At the r²SCAN+D3(BJ) level, a neutral Ca-on-Cu antisite (Ca_Cu) in CaMg2Cu2 (I4/mmm) (25 atoms per supercell, pure elements as reference) shows a formation energy of 1.63 eV.